First-principles data

Formula; Functional; Remark; Result
melt-quenched amorphous As49Te30Se21; r2SCAN+rVV10; a learned potential made the glass; "electronic dielectric constant 13.1; static dielectric constant 20.1"
melt-quenched amorphous (Ga2O3)0.302(Bi2O3)0.286(TeO2)0.413; r2SCAN with HSE06's shift; a learned potential made the glass; "calculated Tauc gap 3.633 eV; refractive index at 633 nm 2.138"
melt-quenched amorphous (SiO2)0.75(TiO2)0.25; r2SCAN+rVV10; a learned potential made the glass; "Cahill-Pohl minimum thermal conductivity at 300 K 0.98 W/(m K); Cahill-Pohl minimum thermal conductivity at high temperature 1.1 W/(m K); longitudinal speed of sound 5.62 km/s; transverse speed of sound 3.21 km/s"
melt-quenched amorphous (HfO2)0.837(Al2O3)0.163; r2SCAN+rVV10; a learned potential made the glass; "mean Born charge (Al) 3.01 e; mean Born charge (Hf) 4.90 e; mean Born charge (O) -2.35 e"